Crystal  Space group  Case  Functional  Remark  Highest-frequency Γ mode without LO–TO splitting [1/cm]
TiSn2NbTe8  P3m1, No. 156  -  rVV10  without LO-TO splitting  231
Y3Tl  Pm-3m, No. 221  -  SevenNet-0 (machine-learned potential)  without LO-TO splitting  124
Sc2Ga2SnO8  C2/m, No. 12  -  MACE-MPA-0 (machine-learned potential)  without LO-TO splitting  680
hcp lutecium  -  uniaxial [11-20] strain of +1.5%  PBEsol  without LO-TO splitting  128
CaCu4In2Sn  R-3m  -  PBEsol  without LO-TO splitting  215
Ag3Pt3NiSn  Amm2, No. 38  -  SevenNet-l3i5 (machine-learned potential)  without LO-TO splitting  185
LaAsO3  R3m, No. 160  -  PBEsol  without LO-TO splitting  724
SrCaS4  P4/nbm  -  PBEsol  without LO-TO splitting  478
BaNbSb2  R-3m, No. 166  -  PET-OMAD-S (machine-learned potential)  without LO-TO splitting  191
Ti2Fe2Rh2SiAl  P-4m2  -  PBEsol  without LO-TO splitting  375
Fe6GaGe  P-6m2, No. 187  -  PET-OMat-S (machine-learned potential)  without LO-TO splitting  284
PtRh4  I4/m, No. 87  -  SevenNet-0 (machine-learned potential)  without LO-TO splitting  177
Y3Ni4Si4  Immm  -  MACE-MPA-0 (machine-learned potential)  without LO-TO splitting  365
SnCdTeSe  P4/mmm, No. 123  -  PET-OMat-S (machine-learned potential)  without LO-TO splitting  124
Nb6FeRu  Pm-3, No. 200  -  PBEsol  without LO-TO splitting  307
BeHgGe2As4  I-42m, No. 121  -  PET-MAD-S 1.6 (machine-learned potential)  without LO-TO splitting  511
ordered Cs2Cd0.5Zn0.5Sn  C2/m, No. 12  -  PBEsol  without LO-TO splitting  218
BaHgPb  P63/mmc, No. 194  -  PBEsol  doubtful: it relaxed to a cell whose proportions differ from the given one's by over 8%; without LO-TO splitting  121
PbZn3Te4  R3m, No. 160  -  PET-OMAD-S (machine-learned potential)  without LO-TO splitting  186
Zr6RuRh  I4/mmm, No. 139  -  PET-MAD-S 1.6 (machine-learned potential)  without LO-TO splitting  198
Sn3CdS4  Pm-3m, No. 221  -  PET-OMat-S (machine-learned potential)  without LO-TO splitting  136
NiRh2Ti3  P-3m1, No. 164  -  PET-OMat-S (machine-learned potential)  without LO-TO splitting  226
RbGdTe2  R-3m, No. 166  -  r2SCAN  without LO-TO splitting  143
Pb2RuBiO6  Fm-3m, No. 225  -  MACE-MPA-0 (machine-learned potential)  without LO-TO splitting  636